Calculated properties

Calculations on the In-Rh complex formed by replacing two Cu atoms with one In and one Rh in Cu (space group Fm3̄m) (108-site supercell, 3.55 Å apart, on lattice sites 3.57 Å apart, sharing 4 host neighbours) with r2SCAN meta-GGA yield a change in the relaxation volume on pairing of 0.2 Å³, a largest displacement of a host atom of 0.10 Å, a Bader charge of In of 0.45 e, a shortest In-Cu distance of 2.61 Å, a displacement of In off the lattice site of 0.02 Å and a Bader charge of Rh of -0.43 e.